DFT results

Ga1 N1 O1 Sn1 [#29]
functional: r2SCAN+rVV10
E_f: -1.01 eV atom⁻¹

Sr0.333Ca0.667Ta2O6 [#62], random-alloy phase
functional: r2SCAN
E_f: -3.29 eV atom⁻¹

Cd0.75V0.25S [P63mc], random alloy
functional: r2SCAN+rVV10
E_f: -0.77 eV atom⁻¹

Hg3CdS4 [I-42m]
functional: r2SCAN+rVV10
E_f: -0.34 eV atom⁻¹

chromium silicon telluride [#148]
functional: r2SCAN+rVV10
E_f: -0.33 eV atom⁻¹

Co0.75Ni0.25Si [#198], random-alloy phase
functional: r2SCAN
E_f: -0.46 eV atom⁻¹

Ba2V0.25Fe0.75O4 [#14], random-alloy phase
functional: r2SCAN+U
E_f: -2.61 eV atom⁻¹

CoFeMnAl [#225], random-alloy phase
functional: r2SCAN
remark: The cell didn't keep the structure that is given, since it was strained by 4%, so its values are those of a distorted form
E_f: -0.21 eV atom⁻¹

Nb1 O12 Ti5 [#12]
functional: r2SCAN
E_f: -3.23 eV atom⁻¹

In2Si0.7Ge1.3O7 [#12], random-alloy phase
functional: r2SCAN
E_f: -2.07 eV atom⁻¹

Hg1 Mg3 S4 [#31]
functional: r2SCAN
E_f: -1.29 eV atom⁻¹

MgAl1.5Rh0.5O4 [#227], random-alloy phase
functional: r2SCAN
E_f: -2.82 eV atom⁻¹